First-principles data

transition-state theory on r²SCAN+rVV10 predicts that the reaction [C6H15O3Si]* + HfI4 → I* + [C6H15O3Si]HfI3* at a full inhibitor layer of trimethoxy(propyl)silane (bound by Si(nPr)(OMe)3 → SiC6H15O3* + ½ H2; 1.9 per nm²) on pristine Ru(0001) (1.57 nm² supercell, gas pressure 10 Pa) (remark: not checked against measurements; from a constrained structure, not a true saddle; other bonds change too; the top may be a constrained point on the way into the layer; with estimated vibrations) has a log10 of the site-normalized net reaction rate in s⁻¹ at 150 °C, with competing channels neglected of 3.9, a log10 of the site-normalized net reaction rate in s⁻¹ at 250 °C, with competing channels neglected of 3.4 and a log10 of the site-normalized net reaction rate in s⁻¹ at 350 °C, with competing channels neglected of 2.8.

r2SCAN meta-GGA predicts that (O₂)_i in a-InGaZnO₄ (270 K/ps quench) (next to a void, where at charge 0 it settles as molecular O₂ in the triplet state, one O lacking metal bonds and the other forming a 2.59 Å bond to In) (remark: a learned potential made the glass; not checked against measurements, and a related check on crystals missed; one site in one model; in a larger cell the conduction band may take its electrons) has a correlation energy U of 0.91 eV.

transition-state theory on rev-vdW-DF2//r²SCAN+rVV10 gives the reaction O-H* + Hf(NMe2)4 → O-Hf(NMe2)3* + HNMe2 (Hf(NMe2)4 = tetrakis(dimethylamido)hafnium) on methylated amorphous SiO₂ with 2.8 Si-CH₃/nm² and 1.4 OH/nm² (model of SiOCH) (1.45 nm² supercell, gas pressure 10 Pa) (remark: not checked against measurements; an upper limit; one patch of a glass that a learned potential made; the slab may have a lower form) an Arrhenius activation energy of the gaseous product's desorption step, 250 °C of 0.59 eV and a 250 °C desorption rate constant of the gaseous product, as log10(k/s⁻¹) of 12.1.

HSE06 hybrid DFT predicts that Taᵢ in monoclinic hafnium dioxide (P2₁/c) (total magnetization (μB): 0 for q = +5, 1 for q = +4) (remark: the same atoms are lower as another defect; an unsure charge correction; such energies were too low in their lab check) has a vertical photoluminescence energy for electron capture at charge +5 of 2.56 eV and a vertical defect-to-conduction-band transition energy, initial charge +4 of 4.44 eV.

DD-PBE0 on HSE06 geometries predicts that the (Oᵢ–Hᵢ) defect complex in elemental silicon-I (charge 0, spin 1/2, about Cs symmetry, nucleus: Si with 4 Si at 2.35 to 2.36 Å, 3.51 Å from the atom with the most spin, mean of 2 alike) (remark: this charge is never the stable one; probably depends on the cell's size) has an atomic spin population (Voronoi partitioning) of 0.020 electrons.

r2SCAN meta-GGA gives interstitial F in monoclinic ZrO2 (P21/c) (net spin 1 μB at charge 0 and 0 μB at charge -1, in a metastable form at charge -1) (remark: from an extrapolated curve; such barriers missed their lab check, and real ones can be far lower) a classical electron capture barrier at charge 0 from the configuration coordinate diagram of 0.31 eV and an Eb (Marcus), electron capture, q = 0 of 0.49 eV.

harmonic transition-state theory on r²SCAN+rVV10//rev-vdW-DF2 predicts that the Langmuir–Hinshelwood step HCOOH* + F* → HCOO* + HF* on the (110) surface of Mo precovered with 7.1 F per nm² (in-plane cell area 1.12 nm²) (remark: the same calculation in rev-vdW-DF2 missed its lab check on clean surfaces' barriers; the layer rearranges into a higher form than its reference, and a lower one may exist; an adsorbed state may be short-lived) has a log10 of the reverse rate coefficient in s⁻¹ per surface site at 300 °C, for unit coverages of the reacting species of 12.6.

transition-state theory on rev-vdW-DF2//r²SCAN+rVV10 predicts that the reaction Hf(NMe2)4 → C8H23HfN4* + H* (by C-H scission; Hf(NMe2)4 = tetrakis(dimethylamido)hafnium) at a full inhibitor layer of 1,3-dimethylimidazol-2-ylidene (bound by IMe → C5H7N2* + ½ H2; 3.4 per nm²), less one molecule per cell, on pristine W(110) (1.48 nm² supercell, gas pressure 10 Pa) (remark: not checked against measurements; assumes that the H is carried off; with estimated vibrations) has a log10 of the site-normalized net reaction rate in s⁻¹ at 150 °C, with competing channels neglected of -3.9, a log10 of the site-normalized net reaction rate in s⁻¹ at 250 °C, with competing channels neglected of -4.5 and a log10 of the site-normalized net reaction rate in s⁻¹ at 350 °C, with competing channels neglected of -4.8.

HSE06 on r²SCAN geometries gives O on Te's site at the perfect screw dislocation in CdTe (F-43m) (Burgers vector 1/2⟨110⟩, line along ⟨110⟩, core structure: shuffle set, in the middle of a six-membered ring, one defect per 18.5 Å of line) (remark: the same calculation in r2SCAN missed its lab check in Si) a defect–dislocation interaction energy, attraction counted as positive, Fermi energy 0.12 eV above the valence band edge of 1.14 eV and a defect–dislocation interaction energy, attraction counted as positive, Fermi energy 1.41 eV above the valence band edge of 0.76 eV.